{"compound": "amorphous indium gallium oxide with an atomic In:Ga ratio of 1:5", "system": "O atom (bonded to 3 Ga at 1.87 to 1.94 Å), quenched structure 5, no defects", "method": "HSE06 on r2SCAN geometries", "remark": "such values missed their lab check; a learned potential made the glass", "nuclear quadrupole coupling constant C_Q of ¹⁷O [MHz]": 6.92}
{"compound": "ordered Hf₀.₅Zr₀.₅O₂", "space_group": "Pc, no. 7", "system": "substitutional fluorine on the oxygen site, O site, 1 Hf + 2 Zr neighbours at a mean 2.11 Å, net moment 1 μB at charge 0 and 0 μB at charge -1", "method": "r²SCAN", "remark": "one charge would lose its carrier to a band; such energies were too low in their lab check", "vertical defect-to-conduction-band transition energy, initial charge -1 [eV]": 1.13}
{"compound": "PtAl₂ (platinum dialuminide)", "space_group": "Fm3̄m, no. 225", "system": "substitutional iron on the platinum site", "method": "RPBE on r2SCAN geometries", "local magnetic moment on Fe [μ_B]": 1.20}
{"compound": "wurtzite aluminum nitride", "space_group": "P6₃mc, no. 186", "system": "substitutional gold on the aluminum site, spin-polarized, total moment 2 μB at charge state +2 and 3 μB at charge state +1", "method": "r²SCAN", "remark": "one charge would lose its carrier to a band; such barriers missed their lab check, and real ones can be far lower", "classical hole trapping barrier from configuration-coordinate potential energy curves, defect charge +1 before capture [eV]": 0.33}
{"compound": "baddeleyite (zirconia)", "system": "molybdenum at an interstitial site", "method": "DD-RSH-CAM", "remark": "a lower state may be missing; this method missed its lab check", "lowest thermodynamically stable charge state [e]": -2}
{"compound": "baddeleyite-type hafnium oxide", "system": "fluorine at an interstitial site complexed with substitutional niobium on the hafnium site, q = 0", "method": "r²SCAN", "remark": "such values missed their lab check, which had only other elements", "initial-state Hf 4f BE shift vs. pristine bulk (one atom, 2.2 Å from defect center) [eV]": 0.29, "initial-state Hf 4f BE shift vs. pristine bulk (one atom, 2.6 Å from defect center) [eV]": 0.17, "initial-state Hf 4f BE shift vs. pristine bulk (one atom, 2.9 Å from defect center) [eV]": 0.31}
{"compound": "reaction of InH(CH₃)₂ with H₂ to form InH₂(CH₃) and CH₄ in the gas phase", "method": "transition-state theory with Eckart tunneling on r2SCAN-D4//ωB97X-D3(BJ)", "remark": "the same calculation in ωB97M-V missed its lab check on rates", "common logarithm of the high-pressure limiting rate coefficient in cm³ molecule⁻¹ s⁻¹ at 100 °C": -28.6, "common logarithm of the high-pressure limiting rate coefficient in cm³ molecule⁻¹ s⁻¹ at 200 °C": -25.3, "common logarithm of the high-pressure limiting rate coefficient in cm³ molecule⁻¹ s⁻¹ at 300 °C": -23.0, "common logarithm of the high-pressure limiting rate coefficient in cm³ molecule⁻¹ s⁻¹ at 400 °C": -21.3}
{"compound": "α-cristobalite SiO₂ (101) with silanol number αOH = 4.9 nm⁻² (single silanols)", "system": "surface O atom (bonded to Si, and to Si of the adsorbate; 0.3 Å below the adsorbate-free surface's top heavy atom) beside the adsorbed product of the step O-SiHMe2* + O3 → O-SiMe2(OOOH)* (earlier: SiH2Me2 binds at O-H and loses H as H2), at a coverage of 0.61/nm²", "method": "r2SCAN on r2SCAN+rVV10 geometries", "remark": "the product may have lower forms", "initial-state Bader charge of O (no core hole) [e]": -1.64, "atoms-in-molecules (AIM) charge on O with the core vacancy present and its charge counted [e]": -0.92}
{"compound": "solution-phase equilibrium [La(C₄H₄O₆)(H₂O)₇]⁺ ⇄ [La(C₄H₃O₆)(H₂O)₆] + H⁺ + H₂O (solvent: water)", "system": "ligand, in any protonation state: L-tartrate", "method": "r2SCAN-D4/SMD//B3LYP-D4 with 12 explicit outer waters", "remark": "the same calculation in ωB97M-V/SMD missed its lab check; the method's mean absolute error on like measurements is 2.6 log units", "−log Ka at 25 °C": 5.0}
{"compound": "uncovered (100) face of copper", "system": "Si atom (bonded to 4 H, and to 2 Cu of the surface) of intact adsorbed SiH4, at a coverage of 0.99/nm²", "method": "r2SCAN on r2SCAN+rVV10 geometries", "remark": "at best metastable, as a reacted form is lower", "initial-state Bader charge of Si (no core hole) [e]": 2.18, "atoms-in-molecules (AIM) charge on Si with the core vacancy present and its charge counted [e]": 0.99, "ΔN_Bader of the adsorbate (core-hole state minus ground state, overestimates charge transfer)": 0.97}
{"compound": "the reaction Ni(CH3N(CH3)CH2CHN(CH3)CH3)Cl2* → NiCl2* + CH3N(CH3)CH2CHN(CH3)CH3* on Ni/Si-terminated NiSi(010) (axes b < a < c)", "method": "RPBE//rev-vdW-DF2", "remark": "this method puts whole depositions too far uphill; may include a sideways shift of the top layer, which this method favours", "ΔE_rxn (species adsorbed separately) [eV]": -1.00}
{"compound": "reaction CuI* + H* → Cu* + HI* on Al-terminated θ-CuAl2(001) precovered with 19.2 H per nm²", "system": "slab area 1.46 × 10⁻¹⁴ cm² per cell", "method": "r2SCAN+rVV10//rev-vdW-DF2", "remark": "the same calculation in rev-vdW-DF2 missed its lab check on clean surfaces' barriers; the surface itself rearranges; the layer rearranges into a higher form than its reference, and a lower one may exist; the path's real top is probably higher; only an estimate, as no saddle converged", "ETS − E(separately adsorbed products) [eV]": 0.63}
{"compound": "the aqueous oxidation of the Si-H bond of Si(OSiH3)(SiH3)2-H (a cluster model of silicon's native oxide) by H2O2 with HF", "system": "3 further explicit waters, etchant at 1 mol/L, its parts already together, multistep oxidation", "method": "ωB97M-V/SMD//B3LYP-D4", "remark": "this method missed its lab check", "Gibbs free energy of association of the separated reactants into the reactant complex at 25 °C [kJ mol⁻¹]": 27.8, "free energy of activation from the separated reactants to the first transition state at 25 °C (Si–O bond formation with 3 hydrogen transfers) [kJ mol⁻¹]": 78.7, "G(adduct intermediate) − G(separated reactants) at 25 °C [kJ mol⁻¹]": 76.9, "ΔG(25 °C) for separated reactants → TS2 (Si–H and O–O cleavage with H–O formation and H transfer) [kJ mol⁻¹]": 115.1, "relative Gibbs energy of the post-reaction complex (25 °C, separated reactants as zero) [kJ mol⁻¹]": -417.9}
{"compound": "Si–O bond cleavage in Si(OSiH₃)F₂-OSiH₃ (a cluster model of SiO₂) by OH⁻ in aqueous solution", "system": "etchant at 1 mol/L, no additional explicit waters, associative path", "method": "ωB97M-V/SMD//B3LYP-D4", "remark": "this method missed its lab check; with so few waters the barrier may be far off", "gas-phase electronic energy term in the Gibbs free energy barrier ΔG‡ at 25 °C [kJ mol⁻¹]": 42.0, "continuum solvation correction ΔΔG_solv to the free-energy barrier at 25 °C [kJ mol⁻¹]": 34.9, "zero-point correction to the Gibbs free energy barrier at 25 °C [kJ mol⁻¹]": -4.6, "thermal enthalpy contribution to the Gibbs free energy of activation at 25 °C [kJ mol⁻¹]": -0.5, "entropic component of the activation free energy (−TΔS, 25 °C) [kJ mol⁻¹]": -0.1}
{"compound": "amorphous In-Ga-Zn-O (In:Ga:Zn = 3:1:1)", "system": "O atom (neighbours Zn at 1.91 Å (which has 4 O), Zn at 2.04 Å (5 O), In at 2.11 Å (5 O), In at 2.24 Å (6 O)), quenched structure 8, no defects", "method": "LAK ΔSCF on r2SCAN geometries", "remark": "not checked against measurements; a learned potential made the glass", "O 1s BE shift vs. mean O BE of the defect-free film [eV]": -0.35}
{"compound": "beta-gallium oxide", "system": "substitutional zirconium on the gallium site complexed with substitutional lithium on the gallium site, charge 0, spin 1/2, on the Ga site with 4 O at a mean 1.84 Å and the Ga site with 6 O at a mean 2.00 Å, about C1 symmetry, nucleus: Ga with 4 O at 1.83 to 1.86 Å, 3.28 Å from the atom with the most spin", "method": "r2SCAN on HSE06 geometries", "local spin population from Voronoi analysis [electrons]": -0.002}
{"compound": "amorphous In-Ga-Zn-O (In:Ga:Zn = 1:1:2)", "system": "Zn atom (bonded to 4 O; 2.47 Å from the defect) at interstitial H (charge -1; as a hydroxyl; nearest metals Zn at 2.5 Å, Zn at 2.6 Å, Zn at 2.6 Å, Zn at 2.6 Å and In at 2.7 Å)", "method": "r²SCAN", "remark": "not checked against measurements; a learned potential made the glass; it may ionize in a larger cell; metals trap two of the electrons, and in HSE06 such forms are almost never as stable as charge +1; includes a lasting rearrangement of the glass; without the cell's charged background, about 0.2 eV higher per unit of positive charge; with the core hole its sign may differ", "initial-state ΔBE(Zn 1s) vs. the Zn mean in the defect-free film [eV]": -0.47, "Zn 1s binding energy shift in the initial-state approximation, relative to the same atom without the defect [eV]": -0.76}
{"compound": "amorphous indium zinc oxide with an atomic In:Zn ratio of 1:5", "system": "Zn atom (bonded to 4 O; 3.33 Å from the defect) at an O vacancy holding one H (charge +1; as H on metal; the missing O was bonded to 2 In and 1 Zn; nearest metals Zn at 2.0 Å, In at 2.1 Å, In at 2.5 Å, Zn at 2.8 Å and Zn at 3.2 Å)", "method": "LAK on r2SCAN geometries", "remark": "such values missed their lab check; a learned potential made the glass", "nuclear quadrupole coupling constant C_Q of ⁶⁷Zn [MHz]": 17.5}
{"compound": "HCHO on Cp-precovered Ir(111) (1.9 Cp/nm²)", "system": "slab area 1.61 × 10⁻¹⁴ cm² per cell", "method": "RPBE//rev-vdW-DF2", "remark": "the same calculation in rev-vdW-DF2 missed its lab check on clean surfaces; the layer has a lower arrangement that the search missed", "adsorption energy ΔE_ads (exothermic negative) [eV]": -0.12}
{"compound": "surface reaction TiBr₄(a) → TiBr₃(a) + Br(a) on the Al termination of Al₃Ti(110) in the presence of 17.1 preadsorbed Al atoms per nm²", "system": "slab area 1.4 × 10⁻¹⁴ cm² per cell", "method": "rev-vdW-DF2", "remark": "this method missed its lab check on clean surfaces' barriers; DFT didn't follow the whole path", "forward activation barrier from the adsorbed reactant [eV]": 0.05, "apparent activation barrier, referenced to the gas-phase reactant [eV]": -0.63}
{"compound": "polar o-Hf₀.₅Zr₀.₅O₂ with 3.12% of the cations replaced by Sr and 1.56% of the O sites left vacant as compensation", "system": "εxx = εyy = -3% referred to the polar phase's (111) plane, this phase's own lowest-energy orientation, one SQS realization, Zr₁₆Hf₁₅SrO₆₃", "method": "r2SCAN+rVV10", "remark": "not checked against measurements", "energy relative to the polar orthorhombic Pca2_1 film [meV per formula unit]": -0.1}
{"compound": "the aqueous oxidation of the Si-H bond of SiH(OH)2-H by peracetic acid", "system": "3 further explicit waters, etchant at 1 mol/L, multistep oxidation", "method": "DLPNO-CCSD(T)/CBS//B3LYP-D4 plus ωB97M-V/SMD solvation", "remark": "this method missed its lab check", "Gibbs free energy of association of the separated reactants into the reactant complex at 25 °C [kJ mol⁻¹]": 18.6, "free energy of activation from the separated reactants to the first transition state at 25 °C (Si–O bond formation with 3 hydrogen transfers) [kJ mol⁻¹]": 77.8, "G_rel of the 1st intermediate (adduct, T = 25 °C, referenced to separated reactants) [kJ mol⁻¹]": 39.6, "ΔG(separated reactants → adduct Int2) at 25 °C [kJ mol⁻¹]": 70.8, "Gibbs energy of the third transition state relative to the separated reactants (H-O forms, Si-H breaks and O-O breaks, 25 °C) [kJ/mol]": 96.8, "relative Gibbs energy of the post-reaction complex (25 °C, separated reactants as zero) [kJ mol⁻¹]": -447.6}
{"compound": "TaN (tantalum nitride)", "space_group": "P6̄m2, no. 187", "system": "substitutional rhenium on the tantalum site, chemical-potential range limited by precipitation of the pure elements or by vacancies forming spontaneously, without other compounds as competing phases", "method": "optB86b-vdW on r2SCAN geometries", "remark": "not checked against measurements", "defect formation energy of dissolved Re, Ta-rich chemical potentials, bulk Re reference [eV]": 3.24, "defect formation energy of dissolved Re, N-rich chemical potentials, bulk Re reference [eV]": 0.57}
{"compound": "diamond cubic Si", "space_group": "Fd-3m", "system": "Se on Si's site next to interstitial H, charge 0, spin 1/2, about C3v symmetry, nucleus: Si with 4 Si at 2.36 Å, 5.86 Å from the atom with the most spin, mean of 6 alike", "method": "r2SCAN on HSE06 geometries", "remark": "the cell is far too small for this state; the isotropic part lacks core polarization", "isotropic hyperfine constant a(²⁹Si) [MHz]": -14.7, "b(²⁹Si) (A∥ = a + 2b) [MHz]": -0.58}